Na7U5Si4O24 (P-1) / r²SCAN+U / computed VBM–CBM gap: 1.23 eV
Y3Mg3IrCu2 (P-62m, No. 189) / DFT-r2SCAN / computed VBM–CBM gap: 0.00 eV